formula  space group  case  method  remark  lowest stable charge state q [e]
1T-HfS2  P-3m1  Li on Hf's site  DD-RSH-CAM  a further charge may be stable  -3
rhombohedral yttrium oxyfluoride  R-3m, #166  point defect Ni(i)  DFT-HSE06  a lower state may be missing; this method missed its lab check  -2
disilicon dinitride oxide (Si2ON2)  Cmc2_1, #36  point defect Mo(Si)  r2SCAN with HSE06 band edges  a further charge may be stable  -4
ordered AlSb0.5As0.5  P-4m2, #115  point defect Mo(i), chemically ordered alloy  DD-RSH-CAM  a lower state may be missing; a further charge may be stable; this method missed its lab check  0.00